Calculated properties

monoclinic Mn3 Ni1 O8 Zn2 in C2/m by r²SCAN → density 5.51 g/cm³, energy above competing phases 19 meV/atom, cohesive energy 4.71 eV/atom, states at Fermi level 0.02 per eV per atom